Q: What does OFR2 give for cubic Fr2LuAgBr6 (No. 225)?
A: The ΔEf is -1.80 eV/atom.

Task: estimate the r²SCAN+D3(BJ)-ATM result for Sn2OFBr (Cmme).
Answer: CBM effective mass 0.33 m_0

Q: What does GGA-PBEsol give for LiYCu4 (F-43m)?
A: The DOS near EF (about ±0.2 eV) is 0.626 states/eV per atom, the polycrystalline shear modulus in the Voigt-Reuss-Hill approximation is 32.17 GPa, the VRH Young's modulus is 87.02 GPa, the single-crystal elastic constant C11 is 139.7 GPa, the single-crystal elastic constant C12 is 77.89 GPa and the single-crystal elastic constant C44 is 33.02 GPa.

Task: estimate the mBEEF result for SrPbNb2O8 (C2/m).
Answer: volume per atom 17.4 A^3/atom

Task: estimate the r²SCAN result for rhombohedral AgTaCl6 (No. 148) ((0001) in-plane biaxial strain of +1.5%, no out-of-plane cell relaxation).
Answer: theoretical minimum direct band gap 2.302 eV

Q: What does LDA give for Be2CuGaTe4 (I-42m)?
A: The lowest zone-center optical phonon frequency (negative if imaginary) is 75.84 cm^-1, the one-third of the trace of the high-frequency dielectric tensor is 9.890 and the direction-averaged n(0) is 3.145.

Task: estimate the RPA@r²SCAN result for TiNiAl2 (P4/mmm).
Answer: ΔEf -0.47 eV/atom

Q: What does HSE06 give for hexagonal NbPt3 (No. 194) (at the lattice parameters of NbIr3)?
A: The theoretical band gap is 0.00 eV.